Formula	Symmetry	System	Method	Remark	Result
tetragonal AlFeMn(001) surface	P4/nmm, No. 129	-	DFT (r2SCAN)	on the Fe side of (001), next to Fe, at a higher saddle than the lowest, with the bond at 1.83 Å	r2SCAN transition-state energy for N$_{2}$ dissociation 0.751 eV
Ir2NiSi	I4/mcm	-	DFT (r2SCAN)	-	highest magnetic moment on any atom 0.40 μ_B; saturation magnetization 0.12 T; unsigned degree of spin polarisation at E$_{F}$ 16 %; E(lowest non-FM order) − E(FM) 6 meV per magnetic atom
Nb5Ge3	I4/mcm	-	DFT (r2SCAN)	-	bulk elastic modulus 194 GPa
orthorhombic AgPS	Pnma, No. 62	-	DFT (r2SCAN)	-	theoretical direct band gap 0.49 eV; theoretical E$_{g}$ (with SOC) 0.36 eV
tetragonal GeMn$_{6}$Si	P4/mmm, No. 123	-	DFT (r2SCAN)	-	E$_{form}$ -0.2 eV/atom
Ag2CdGeTe3Se	Cm	(001) surface	r2SCAN+rVV10	-	surface energy σ 0.3 J/m^2
ScSe3	Cmcm	-	optB86b-vdW	-	atomic volume 21 A^3/atom
orthorhombic Ba$_{3}$O$_{7}$Sr$_{4}$	Immm, No. 71	-	hybrid DFT (HSE06)	-	theoretical band gap 3.8 eV
NdCo12B6	R-3m	-	DFT (r2SCAN)	-	shear modulus μ 122 GPa; elastic modulus 307 GPa
hexagonal CaZn$_{5}$	P6/mmm, No. 191	-	RPBE	−1.56 eV and −1.86 eV on other faces	chlorine adsorption energy calculated with the RPBE functional -2.34 eV
alpha-Ga$_{4}$GeO$_{8}$	C2/m, No. 12	start: r²SCAN	GW (G0W0@r2SCAN)	-	theoretical band gap 5.1 eV
rhombohedral Mg$_{5}$S$_{4}$Se	R-3m, No. 166	neutral Mg monovacancy	DFT (r2SCAN)	-	M$_{tot}$(with vacancy) − M$_{tot}$(pristine) 0.07 μ_B